Task: estimate the HSEsol result for AgAl31Sn16Te16 in P2.
Answer: volume 29.5 Å3/atom

Task: estimate the r²SCAN result for TlGaO3 in Pnma, #62.
Answer: hydrogenic acceptor ionization energy E_A 66.3 meV, effective Bohr radius of a hydrogenic acceptor 3.9 Å, donor level depth E_C − E_D (hydrogenic model) 2.9 meV, a_B* of a hydrogen-like donor 88.2 Å and static relative permittivity ε_r screening a point charge 28.3

Task: estimate the r²SCAN result for austinite (calcium zinc arsenate hydroxide).
Answer: bulk modulus B_0 96 GPa

Task: estimate the r2SCAN+U result for the (01-1) surface plane of pyroxmangite (manganese(II) metasilicate).
Answer: surface energy 0.73 J/m^2

Q: What does r2SCAN+rVV10 give for Ir2Be in P-3m1, #164?
A: The density is 17.53 g/cm3, the energy relative to competing phases is 234 meV atom⁻¹, the cohesive energy per atom is 6.50 eV atom⁻¹ and the N(E_F) is 0.60 per eV per atom.

Task: estimate the HSEsol result for NaCuTa2S4 in R3m, #160.
Answer: calculated bandgap energy 0.52 eV

Task: estimate the r²SCAN result for Mo3N2 in P63/mmc.
Answer: shear modulus G 137 GPa and modulus of elasticity 363 GPa

Task: estimate the r2SCAN+rVV10 result for CuCoTe2 in P-3m1, #164.
Answer: density 8.25 g/cm3, cohesive energy per atom 3.57 eV atom⁻¹ and N(E_F) 0.356 per eV per atom

Task: estimate the r²SCAN result for a Cu2Ga2SeS3(11-1) slab in C2, #5.
Answer: surface energy 0.50 J/m^2

Task: estimate the r2SCAN, with faces that a learned potential relaxed and DFT didn't result for Ti5TaBi2 in P4/mmm, #123 (face: (0 0 1)).
Answer: energy of formation of a 5 nm nanocrystal based on surface slabs optimised with an ML potential instead of DFT 0.106 eV atom⁻¹

Task: estimate the r2SCAN+rVV10 result for Sn2(BF4)F3 in P3m1, #156 (no spin).
Answer: formation energy per atom -2.71 eV atom⁻¹

Q: What does r²SCAN give for Ce7In3O2 in I4/mmm?
A: The density is 7.01 g/cm3, the energy relative to competing phases is 51 meV atom⁻¹, the cohesive energy per atom is 4.70 eV atom⁻¹ and the N(E_F) is 0.92 per eV per atom.

Q: What does r2SCAN+rVV10 give for Sr2CuSi in R3m, #160?
A: The density is 3.53 g/cm3, the energy relative to competing phases is 18 meV atom⁻¹, the cohesive energy per atom is 3.55 eV atom⁻¹ and the N(E_F) is 0.71 per eV per atom.

Task: estimate the r2SCAN+rVV10 result for a rutile tin(IV) oxide(110) slab in P42/mnm, #136.
Answer: surface energy 1.57 J/m^2

Task: estimate the GGA-PBEsol result for ScHf3P4 in Pm-3m, #221 (compare: mixture).
Answer: volume calculated with the PBEsol functional 17.49 Å3/atom and E_f (PBEsol) -1.392 eV atom⁻¹

Task: estimate the r2SCAN+rVV10 result for a La2Sb(103) slab in I4/mmm, #139.
Answer: surface energy 0.89 J/m^2

Task: estimate the HSE06+D3 result for HgSiI2 in Pmma, #51.
Answer: calculated E_g (direct) 1.81 eV, calculated energy gap including spin-orbit interaction 1.74 eV, density 5.10 g/cm3 and energy relative to competing phases 147 meV atom⁻¹

Q: What does r²SCAN give for K2Bi4O11 in R-3c, #167?
A: The formation energy per atom is -1.11 eV atom⁻¹.

Task: estimate the learned potential, on a structure that it relaxed and DFT didn't result for an Ag37Bi2(0001) slab in P-3, #147 (slab: large).
Answer: MLIP adsorption energy of S (MLIP-relaxed structure, no DFT relaxation) 0.44 eV

Q: What does HSE give for Ho3BiS6 in Ia-3, #206 (remark: 4f levels left out)?
A: The calculated bandgap energy is 2.56 eV.

Task: estimate the r2SCAN+rVV10 result for the (001) surface of Sc6Cu2O in P21/c.
Answer: surface energy 1.78 J/m^2

Task: estimate the r²SCAN result for the (01-13) surface of La2O2(O2) in P3121.
Answer: ionization potential 4.78 eV

Q: What does r²SCAN give for a rhodium diselenide(201) slab in Pnma, #62?
A: The surface energy is 0.63 J/m^2.

Task: estimate the r²SCAN result for VNiPt2 in I4/mmm, #139.
Answer: maximum magnetic moment on an individual atom 1.04 μ_B, saturation magnetisation μ_0M_s 0.00 T, absolute spin polarisation at the Fermi level 0.00 % and energy change from FM to the most stable non-FM ordering -23 meV per magnetic atom